crystal; symmetry; case; theory; remark; result
Ga3InTe2Se2; #156; I_Te defect (next to 3 In), substitution level 1/8; PBE+D3(BJ); -; calculated HOMO-LUMO energy gap ΔE_HL 0.000 eV
SiGe; Imm2; neutral Si vacancy, 32-atom cell; GFN1-xTB (tight binding); -; calculated HOMO-LUMO energy gap ΔE_HL 0.000 eV
Si3Ge2Sn; #156; As_Ge defect (site 1 of 2), 12.5% As substitution; HSEsol; -; calculated HOMO-LUMO energy gap ΔE_HL 0.000 eV
Ga3AsSb2; Imm2; Si substituting for Ga (next to 2 As and 2 Sb), 1 in 15; optB88-vdW; -; calculated HOMO-LUMO energy gap ΔE_HL 0.000 eV
ZrHfSe4; -; V_Hf (q = 0) defect in a sheet, supercell size: 24 atoms; GGA-PBEsol; -; calculated HOMO-LUMO energy gap ΔE_HL 0.000 eV
WHfO5; #25; N_O defect (site 6 of 6), 10% N substitution; GGA-PBEsol; -; calculated HOMO-LUMO energy gap ΔE_HL 0.000 eV
Ge3Si5; #38; V_Si (q = 0) defect (site 3 of 4), biaxially strained by +1% in the (100) plane ({110} in cubic notation), cell of 32 atoms; GFN1-xTB (tight binding); -; calculated HOMO-LUMO energy gap ΔE_HL 0.000 eV
Al2Ga5PAs6; #160; P_i (q = 0) defect, supercell size: 42 atoms; DFT-LDA; -; calculated HOMO-LUMO energy gap ΔE_HL 0.000 eV
Zn3Cd4MgO8; #6; Ga_Cd defect (site 2 of 4), 25% Ga substitution; GGA-PBEsol; -; calculated HOMO-LUMO energy gap ΔE_HL 0.000 eV
gamma-HMnO2; #14; Cl_O defect (3-fold site), substitution level 1/16; HSEsol; -; "calculated HOMO-LUMO energy gap ΔE_HL 0.742 eV; total spin moment per cell 1 μ_B; maximum local spin moment 4.047 μ_B"
GaSb (gallium antimonide); -; Ga_Sb (q = 0) defect, supercell size: 32 atoms; PBE+D3(BJ); -; calculated HOMO-LUMO energy gap ΔE_HL 0.000 eV
HfZr2TiO8; Cmmm; N substituting for O (next to 1 Hf and 2 Zr), 1 in 16; r²SCANh; -; "calculated HOMO-LUMO energy gap ΔE_HL 2.172 eV; total spin moment per cell 1 μ_B; maximum local spin moment 0.543 μ_B"
Zn2CdO3; #8; Mn_Zn defect (site 4 of 4), 25% Mn substitution; AM05+U; -; calculated HOMO-LUMO energy gap ΔE_HL 0.000 eV
Ga2InAs3; #156; -; PBE+D3(BJ); -; calculated HOMO-LUMO energy gap ΔE_HL 0.000 eV
GaTlSSe; #187; As_S defect, substitution level 1/8; DFT-LDA; -; calculated HOMO-LUMO energy gap ΔE_HL 0.000 eV
In2PAs; P3m1; neutral In-on-P antisite, 36-atom cell; GGA-PBEsol; -; calculated HOMO-LUMO energy gap ΔE_HL 0.000 eV
AlIn4P4As; #8; As_i (q = 0) defect, supercell size: 30 atoms; GGA-PBE; doubtful: the moment doesn't fit the electron count, so bands are partly filled on this k-mesh; calculated HOMO-LUMO energy gap ΔE_HL 0.000 eV
GaIn3Se2S2; #156; V_In (q = 0) defect (site 2 of 3), biaxially strained by +1.5% in the (0001) plane, cell of 32 atoms; vdW-DF-cx; -; calculated HOMO-LUMO energy gap ΔE_HL 0.000 eV
Al4P3As; #160; Ge_P defect (site 2 of 3), substitution level 1/12; HSE; -; calculated HOMO-LUMO energy gap ΔE_HL 0.000 eV
SnSi7; #115; Ga_Si defect (site 3 of 4), 14.3% Ga substitution; GGA-PBEsol; -; calculated HOMO-LUMO energy gap ΔE_HL 0.000 eV
Ga3As2Sb; P3m1; -; GGA-PBE; -; calculated HOMO-LUMO energy gap ΔE_HL 0.000 eV
Sn9Si7; #8; Ga_Sn defect (site 4 of 7), 5.56% Ga substitution; GGA-PBEsol; -; calculated HOMO-LUMO energy gap ΔE_HL 0.000 eV
K5Te3; #2; P_Te defect (10-fold site), substitution level 1/12; revPBE; doubtful: the moment doesn't fit the electron count, so bands are partly filled on this k-mesh; calculated HOMO-LUMO energy gap ΔE_HL 0.000 eV
AlGa4Sb5; #44; -; GGA-PBE; -; calculated HOMO-LUMO energy gap ΔE_HL 0.000 eV